amorphous In-Zn mixed oxide with a molar In-to-Zn ratio of 1:2, Zn atom (neighbours O at 1.93, 2.00 and 2.11 Å; H at 1.59 Å; nearest metal Zn at 2.68 Å; 1.59 Å from the defect) at interstitial H (charge -1; as H on metal; nearest metals Zn at 1.6 Å, Zn at 1.9 Å, In at 2.2 Å, Zn at 3.0 Å and In at 3.4 Å)
functional: DFT-r2SCAN
remark: such values missed their lab check; a learned potential made the glass; usually not the lowest form at this charge; the sign means little, as η is near 1
QCC C_Q for Zn-67: 24.7 MHz
ηQ: 0.93

amorphous Ga-Zn oxide (Ga:Zn = 2:1), Zn atom (bonded to 4 O at 1.85 to 2.09 Å), defect-free, quenched sample 8
functional: LAK on r2SCAN geometries
remark: such values missed their lab check; a learned potential made the glass
QCC C_Q for Zn-67: -26.8 MHz

amorphous In-Ga-Zn-O (In:Ga:Zn = 2:1:3), Zn atom (bonded to 4 O; 3.73 Å from the defect) at an O vacancy (charge +2; the missing O was bonded to 2 In and 2 Zn; nearest metals Zn at 2.1 Å, In at 2.3 Å, In at 2.3 Å, Zn at 2.4 Å and Zn at 3.5 Å)
functional: LAK on r2SCAN geometries
remark: such values missed their lab check; a learned potential made the glass
QCC C_Q for Zn-67: -18.3 MHz

amorphous In-Ga-Zn-O (In:Ga:Zn = 1:3:6), Zn atom (with a share of the trapped electrons; neighbours O at 1.98, 2.01 and 2.16 Å; nearest metal Zn at 2.55 Å; 1.67 Å from the defect) at an O vacancy (charge 0; the missing O was bonded to 1 In, 1 Ga and 2 Zn; nearest metals Zn at 1.6 Å, Zn at 1.7 Å, In at 2.2 Å, Ga at 2.4 Å and Zn at 2.8 Å)
functional: DFT-r2SCAN
remark: such values missed their lab check; a learned potential made the glass
QCC C_Q for Zn-67: 21.1 MHz
ηQ: 0.46

amorphous In-Ga-Zn-O (In:Ga:Zn = 1:2:1), Zn atom (bonded to 3 O and 1 H; to 4 O without the defect; 1.67 Å from the defect) at an O vacancy holding one H (charge -1; as H on metal; the missing O was bonded to 1 In, 1 Ga and 1 Zn; nearest metals Zn at 1.7 Å, Ga at 1.9 Å, In at 2.6 Å, Ga at 3.0 Å and Ga at 3.4 Å)
functional: DFT-r2SCAN
remark: such values missed their lab check; a learned potential made the glass; it may ionize in a larger cell; metals trap two of the electrons, and in HSE06 such forms are almost never as stable as charge +1
QCC C_Q for Zn-67: -10.3 MHz
ηQ: 0.36

amorphous Ga-Zn mixed oxide with a molar Ga-to-Zn ratio of 1:5, Zn atom (bonded to 4 O at 1.94 to 2.00 Å) (the 3rd highest in coupling of 3 such), sample 7, generated by quenching, no defect introduced
functional: LAK on r2SCAN geometries
remark: such values missed their lab check; a learned potential made the glass
QCC C_Q for Zn-67: -11.4 MHz

amorphous Ga-Zn oxide (Ga:Zn = 1:2), Zn atom (bonded to 3 O and 1 H; to 4 O without the defect; 1.70 Å from the defect) at an O vacancy holding one H (charge -1; as H on metal; the missing O was bonded to 4 Zn; nearest metals Zn at 1.7 Å, Zn at 2.0 Å, Zn at 2.3 Å, Zn at 2.7 Å and Zn at 3.3 Å)
functional: LAK on r2SCAN geometries
remark: such values missed their lab check; a learned potential made the glass; it may ionize in a larger cell; metals trap two of the electrons, and in HSE06 such forms are almost never as stable as charge +1; includes a lasting rearrangement of the glass
QCC C_Q for Zn-67: 22.0 MHz

amorphous In-Zn mixed oxide with a molar In-to-Zn ratio of 1:3, Zn atom (bonded to 4 O at 1.87 to 2.03 Å), sample 7, generated by quenching, no defect introduced
functional: LAK on r2SCAN geometries
remark: such values missed their lab check; a learned potential made the glass
QCC C_Q for Zn-67: -22.7 MHz

amorphous In-Ga-Zn-O (In:Ga:Zn = 2:1:2), Zn atom (bonded to 4 O; to 5 O without the defect; 3.17 Å from the defect) at an O vacancy (charge +2; the missing O was bonded to 3 In; nearest metals In at 2.3 Å, In at 2.4 Å, In at 2.5 Å, Zn at 3.2 Å and In at 3.4 Å)
functional: LAK on r2SCAN geometries
remark: such values missed their lab check; a learned potential made the glass; includes a lasting rearrangement of the glass
QCC C_Q for Zn-67: 25.8 MHz

amorphous In-Zn mixed oxide with a molar In-to-Zn ratio of 1:5, Zn atom (bonded to 4 O at 1.96 to 2.02 Å), sample 6, generated by quenching, no defect introduced
functional: r2SCAN with semicore states
remark: such values missed their lab check; a learned potential made the glass
QCC C_Q for Zn-67: -13.3 MHz

amorphous In-Ga-Zn-O (In:Ga:Zn = 4:1:1), Zn atom (bonded to 5 O at 1.99 to 2.23 Å), sample 5, generated by quenching, no defect introduced
functional: r2SCAN with semicore states
remark: such values missed their lab check; a learned potential made the glass; the sign means little, as η is near 1
QCC C_Q for Zn-67: 8.9 MHz

amorphous In-Zn mixed oxide with a molar In-to-Zn ratio of 2:1, Zn atom (bonded to 5 O; 3.82 Å from the defect) at an O vacancy (charge 0; the missing O was bonded to 3 In and 1 Zn; nearest metals Zn at 1.8 Å, In at 1.8 Å, In at 2.5 Å, In at 2.7 Å and Zn at 3.8 Å)
functional: DFT-r2SCAN
remark: such values missed their lab check; a learned potential made the glass
QCC C_Q for Zn-67: -18.5 MHz
ηQ: 0.61